Calculated properties

## In<sub>3</sub>Al<sub>2</sub>P<sub>2</sub>Sb<sub>3</sub> [No. 160], -3% equibiaxial strain in (0001)
DFT-r2SCAN results
remark: without LO-TO splitting
highest phonon wavenumber at q = 0 (without LO–TO splitting): 430 1/cm

## CaZn<sub>3</sub>SeTe<sub>3</sub> [No. 160]
DFT-r2SCAN results
remark: without LO-TO splitting
highest phonon wavenumber at q = 0 (without LO–TO splitting): 233 1/cm

## ZrReSn<sub>2</sub>S<sub>8</sub> [No. 12]
DFT-r2SCAN results
remark: without LO-TO splitting
highest phonon wavenumber at q = 0 (without LO–TO splitting): 356 1/cm

## CdZn<sub>5</sub>S<sub>4</sub>Se<sub>2</sub> [No. 156], +2.25% shear, axes [11-20] and [1-100]
DFT-PBEsol results
remark: without LO-TO splitting
highest phonon wavenumber at q = 0 (without LO–TO splitting): 332 1/cm

## Ta<sub>2</sub>Pd [No. 140]
PET-OMat-S (machine-learned potential) results
remark: without LO-TO splitting
highest phonon wavenumber at q = 0 (without LO–TO splitting): 313 1/cm

## Y3Rh2Ag [P4/mmm], +1.5% biaxial strain in the (001) plane, other dimensions held
DFT-HSE06 results
remark: without LO-TO splitting
highest phonon wavenumber at q = 0 (without LO–TO splitting): 188 1/cm

## Ti<sub>2</sub>Cr [No. 63], at 8 GPa
DFT-HSE06 results
remark: without LO-TO splitting
highest phonon wavenumber at q = 0 (without LO–TO splitting): 334 1/cm

## OsAsSe [No. 14]
PET-MAD-S 1.6 (machine-learned potential) results
remark: without LO-TO splitting
highest phonon wavenumber at q = 0 (without LO–TO splitting): 298 1/cm